Simulation summary

Pd$_3$Mg$_3$P$_4$ (P$\bar{4}$3m, cubic) was studied in r2SCAN meta-GGA (remark: doubtful), where its electronic density of states near the Fermi level (within about 0.2 eV) equals 0.469 states/eV per atom.